{"compound": "Mn2Pd3Ni", "space_group": "C2/m, no. 12", "system": "-2.4% uniaxial strain along [010]", "method": "optPBE-vdW", "density of states within about 0.2 eV of the Fermi level [states/eV per atom]": 0.668, "spin polarisation near the Fermi level [%]": -31.91, "largest spin moment on one atom [μB]": 3.808}
{"compound": "Y5N3O3", "space_group": "Pmm2, no. 25", "method": "SevenNet-l3i5 (machine-learned potential)", "lowest optical phonon at the zone centre (negative if imaginary) [cm⁻¹]": 31.37}
{"compound": "Si-III", "system": "+3% uniaxial strain along [110]", "method": "GFN1-xTB (tight binding)", "energy relative to the unstrained cell [meV/atom]": 5.553, "uniaxial stress, positive in tension [GPa]": 2.882}
{"compound": "PbVF6", "space_group": "R-3m, no. 166", "method": "GAM", "density of states within about 0.2 eV of the Fermi level [states/eV per atom]": 0.909, "spin polarisation near the Fermi level [%]": 100, "largest spin moment on one atom [μB]": 1.056}
{"compound": "ZnGa2SSe3", "space_group": "P1, no. 1", "method": "r2SCAN meta-GGA", "computed band gap [eV]": 2.2}
{"compound": "Ta5CN4", "space_group": "R-3m, no. 166", "method": "DFT (PBEsol)", "formation energy [eV per atom]": -1.0}
{"compound": "Ti4S2Se5Te", "space_group": "P3m1, no. 156", "system": "on the lattice of Hf4S2Se5Te", "method": "rev-vdW-DF2", "remark": "doubtful: the average over energy may be far from the value at the Fermi level itself, and can even change the other way", "density of states within about 0.4 eV of the Fermi level [states/eV per atom]": 0.556}
{"compound": "Ca2Sc3Se6", "space_group": "C2/m, no. 12", "method": "r2SCAN+D3(BJ)-ATM", "volume [Å³ per atom]": 24}
{"compound": "YWN3", "space_group": "C2/c, no. 15", "system": "at 2.5 GPa", "method": "HSE06 hybrid DFT", "computed band gap [eV]": 3.5}
{"compound": "Sc2IrNi2Pt", "space_group": "P1", "method": "HSE06 hybrid DFT", "remark": "doubtful: it includes the strain energy of another functional's geometry", "energy relative to the C2/m order [meV/atom]": 23.59}
{"compound": "PtCu6Ge", "space_group": "P-6m2, no. 187", "method": "vdW-DF3-opt1", "density of states within about 0.2 eV of the Fermi level [states/eV per atom]": 0.292}
{"compound": "NbN", "space_group": "Cmcm, no. 63", "system": "on the lattice of MoN", "method": "r2SCAN meta-GGA", "mean distance to the nearest neighbour [Å]": 2.177, "mean distance from the Nb site to its 6 nearest neighbours [Å]": 2.178}
{"compound": "MgCdHg2Se4", "space_group": "Pmm2, no. 25", "method": "MACE-MPA-0 (machine-learned potential)", "volume [Å³ per atom]": 30}
{"compound": "NaPdTl2F6", "space_group": "I4/mmm, no. 139", "method": "rSCAN", "density of states within about 0.2 eV of the Fermi level [states/eV per atom]": 0.507}
{"compound": "3R-LaCuO2", "method": "DFT (PBEsol)", "computed smallest direct gap [eV]": 2.419}
{"compound": "Ni2AuSn", "space_group": "Amm2, no. 38", "method": "SOGGA", "computed band gap [eV]": 0.0}